Computed values

With HSE06, we obtain for substitutional Ge on the Ga site (GeGa) (next to 4 Sb) in ordered GaAs0.5Sb0.5 (space group P3m1, no. 156) (1 in every 16 substituted) a calculated gap between filled and empty levels of 0.000 eV.
With SOGGA, we obtain for SrSi2-type BaSi2 (remark: doubtful: the k-points may have missed a band edge, or a crossing of bands) a calculated gap between filled and empty levels of 0.086 eV.
With r2SCANh+SOC, we obtain for Sb substituting for N (site 2 of 4) in Ga5AlN4As2 (space group Cm) (1 in 12) a calculated gap between filled and empty levels of 0.000 eV.
Calculations on a neutral P monovacancy (VP) (site 1 of 7) in ordered Ta0.25Nb0.75As0.125P0.875 (space group Pm, no. 6) (32 atoms/cell) with HSE06 yield a calculated gap between filled and empty levels of 0.000 eV.
With HSE06, we obtain for a neutral Sb-on-In antisite defect (SbIn) (site 1 of 6) in In6P2AsSb3 (space group Pm, no. 6) (24 atoms/cell) a calculated gap between filled and empty levels of 0.000 eV.
Calculations on substitutional As on the Si site (AsSi) (site 6 of 11) in SnSi11 (space group Pm, no. 6) (1 in every 22 substituted) with HSE06 yield a calculated gap between filled and empty levels of 0.000 eV.
Calculations on a neutral Si vacancy (site 9 of 14) in SnGeSi14 (space group R3m) (48-atom cell) with PBEsol (remark: doubtful: it relaxed to a cell whose proportions differ from the given one's by over 8%) yield a calculated gap between filled and empty levels of 0.000 eV.
With HSE06, we obtain for substitutional Ni on the Cu site (NiCu) in beta-CuCNS (space group P6_3mc, no. 186) (1 in every 8 substituted) a calculated gap between filled and empty levels of 1.280 eV, a net spin moment of the cell of 1 μB and a largest spin moment on one atom of 0.918 μB.
Calculations on BaInSb (space group Pnma, no. 62) with r2SCAN+D3(BJ)-ATM+SOC yield a calculated gap between filled and empty levels of 0.000 eV.
Calculations on a neutral C monovacancy (VC) (3-fold site) in K3CuC4N4 (space group R3c, no. 161) (48 atoms/cell) with HSE06 yield a calculated gap between filled and empty levels of 3.092 eV, a net spin moment of the cell of 2 μB and a largest spin moment on one atom of 1.243 μB.
Calculations on In2Ga5Sb7 (space group R3m, no. 160) with r2SCAN+D3(BJ)-ATM yield a calculated gap between filled and empty levels of 0.000 eV.
Calculations on substitutional Pd on the Cu site (PdCu) in delafossite CuGaO2 (space group R-3m, no. 166) (dopant: Pd, 7.69%) with HSE06 yield a calculated gap between filled and empty levels of 1.303 eV, a net spin moment of the cell of 1 μB and a largest spin moment on one atom of 0.447 μB.
Calculations on substitutional Cd on the In site (CdIn) (site 1 of 4) in In4Ga3As3Sb4 (space group P1, no. 1) (1 in every 8 substituted) with PBEsol yield a calculated gap between filled and empty levels of 0.000 eV.
With rVV10, we obtain for a neutral Te monovacancy (VTe) (site 4 of 9) in InSb5Te9 (space group P3m1, no. 156) (45 atoms/cell) a calculated gap between filled and empty levels of 0.114 eV.
Calculations on Li5CuO4 (space group C2/m, no. 12) with HSE06 yield a calculated gap between filled and empty levels of 2.671 eV.
Calculations on a neutral Sn vacancy (site 2 of 4) in SnGeSe2 (space group Cm) (48-atom cell) with HSE12 yield a calculated gap between filled and empty levels of 0.000 eV.